Q: What does MACE-MPA-0 (machine-learned potential) give for Ba2Zr3O8 (C2/m)?
A: The volume is 17.2 Å3/atom.

Q: What does hybrid DFT (HSE06) give for Zr₂In (C2/m, monoclinic)?
A: The theoretical energy gap is 0.00 eV.

Q: What does DFT (r2SCAN) give for N substituting for C (next to 6 Ta) in Zr2Ta2MoC5 (C2/m) (1 in 15)?
A: The density of states N(E) averaged over approximately EF ± 0.4 eV is 0.233 states/eV per atom.

Task: estimate the r²SCAN+SOC result for Nb₃Au₂ (I4/mmm, tetragonal).
Answer: density of states N(E) averaged over approximately EF ± 0.2 eV 0.672 states/eV per atom

Task: estimate the DFT (r2SCAN) result for a neutral vacant Ag site (8-fold site) in SrAg₃Al₂ (Cmcm, orthorhombic) (periodic cell with 24 atoms).
Answer: density of states N(E) averaged over approximately EF ± 0.4 eV 0.376 states/eV per atom

Task: estimate the MS1 result for a Mg substitutional on Cu in KCuH₂ (I-42d, tetragonal) (1 out of 8).
Answer: energy of substitution 1.20 eV

Task: estimate the LDA (VWN) result for Rh₅Co₈Ni₃ (P3m1, trigonal).
Answer: density of states N(E) averaged over approximately EF ± 0.4 eV 1.243 states/eV per atom, spin polarisation in the vicinity of the Fermi level -23.48 % and largest local spin magnetic moment μ_spin 1.792 Bohr magnetons

Task: estimate the r²SCAN+rVV10 result for neutral Al on the Fe site (14-fold site) in Fe₆Al₂B (P-62m, hexagonal) (27-atom supercell, referenced to the pure elements) (remark: doubtful: it includes the strain energy of another functional's geometry).
Answer: defect formation enthalpy ΔHf 0.29 eV

Q: What does HISS give for CrWN₂(11-20) (R3m, rhombohedral) (8.5 Å thick layer) (remark: not the ground state)?
A: The net spin moment is 0.83 μB per atom.

Q: What does optB86b-vdW give for a (110) slab of BeSnSb₂ (around 11 Å in thickness, indices relative to the ordered structure's axes, outermost Sb exchanged for Bi)?
A: The work function Φ is 4.39 eV.

Task: estimate the hybrid DFT (HSE06) result for a neutral Zn vacancy (site 1 of 2) in Cd3Zn2SeTe4 (R3m) (40-atom cell).
Answer: theoretical largest Eg near the Fermi energy 1.226 eV and theoretical energy gap between occupied and unoccupied states 0.000 eV

Task: estimate the hybrid DFT (HSE06) result for Ge substituting for Cd in CdIn2O4 (I41/amd) (1 in 4).
Answer: theoretical energy gap between occupied and unoccupied states 1.077 eV

Task: estimate the DFT (r2SCAN) result for SrMgZnGa₂ (I-4m2, tetragonal).
Answer: density of states N(E) averaged over approximately EF ± 0.2 eV 0.376 states/eV per atom

Task: estimate the hybrid DFT (HSE06) result for Sc₄PtIn₃ (P4/mmm, tetragonal).
Answer: density of states N(E) averaged over approximately EF ± 0.2 eV 0.516 states/eV per atom

Task: estimate the optB88-vdW result for Sr₂IrIn₂ (C2/m, monoclinic).
Answer: theoretical energy gap 0.00 eV

Q: What does r²SCAN+rVV10 give for neutral W on the Ta site (site 2 of 3) in Ta₅W₃ (P4/mmm, tetragonal) (periodic cell with 32 atoms)?
A: The density of states N(E) averaged over approximately EF ± 0.4 eV is 0.827 states/eV per atom.

Q: What does MACE-MPA-0 (machine-learned potential) give for MnNi₄Si₆ (I-42m, tetragonal)?
A: The C44 is 62.08 GPa, the maximum zone-centre vibrational frequency of the computational cell is 453.3 cm^-1, the isotropic Poisson ratio (VRH) is 0.321, the speed of sound (longitudinal, polycrystalline) is 6.424 km s⁻¹, the transverse sound velocity vt of the polycrystalline aggregate is 3.297 km s⁻¹ and the Debye temperature from elastic constants is 461.4 K.

Task: estimate the r²SCAN+SOC result for Hf₄AlC₂Se(11-20) (P-6m2, hexagonal) (6.6 Å thick layer).
Answer: density of states N(E) averaged over approximately EF ± 0.2 eV 0.520 states/eV per atom

Q: What does DFT (r2SCAN) give for NbW2Mo8 (C2/m)?
A: The unit-cell edge length a is 13.05 Å, the b-axis lattice constant is 4.475 Å and the lattice parameter c is 6.898 Å.

Q: What does SevenNet-l3i5+D3(BJ) (machine-learned potential) give for neutral S on the Sb site in SbSBr (antimony sulfobromide) (Pnma, orthorhombic) (24-atom supercell, referenced to the pure elements)?
A: The defect formation enthalpy ΔHf is 1.57 eV.

Q: What does DFT-LDA give for Co3AgCu3 (R3m) (remark: doubtful: it includes the strain energy of another functional's geometry)?
A: The formation energy from the elements is 0.19 eV per atom.

Task: estimate the DFT (PBEsol) result for a neutral P vacancy in TaNb3As2P2 (C2) (32-atom cell).
Answer: density of states N(E) averaged over approximately EF ± 0.4 eV 0.384 states/eV per atom

Task: estimate the DFT (r2SCAN) result for the (001) surface of PtNi2 (I41/amd) (5.5 Å film).
Answer: work function Φ 5.17 eV

Task: estimate the rMS-RPBEl result for HfTa₂MoC₄(010) (C2/m, monoclinic) (7.9 Å thick layer).
Answer: density of states N(E) averaged over approximately EF ± 0.2 eV 0.463 states/eV per atom